Simulation summary

| Crystal | Symmetry | Method | Density [g/cm³] | Mean distance to the nearest neighbour [Å] | Lattice constant a [Å] | Lattice constant b [Å] | Lattice constant c [Å] | Mean distance from the Se site to its 2 nearest neighbours [Å] |
|---|---|---|---|---|---|---|---|---|
| ScCuOSe | Pmm2 | PBE | 5.163 | 2.153 | 3.844 | 4.084 | 4.168 | 2.400 |